Calculated properties

Crystal; System; Method; Remark; Isotropic ¹⁴N hyperfine coupling a [MHz]; Axial ¹⁴N hyperfine coupling b (A∥ = a + 2b) [MHz]; Quadrupole coupling eQVzz/h of ¹⁴N [MHz]; Field-gradient asymmetry η; Net spin on the atom (in its Voronoi cell) [electrons]; Net s spin on the atom (in its PAW sphere) [electrons]
AlN; Ge_Al–C_N, charge -1, spin 1/2, about Cs symmetry, nucleus: N with 3 Al at 1.86 to 1.87 Å and 1 Ge at 2.05 Å, 2.05 Å from the atom with the most spin; hybrid DFT (HSE06); this charge is never the stable one; 64.4; 5.30; 1.18; 0.44; 0.126; 0.021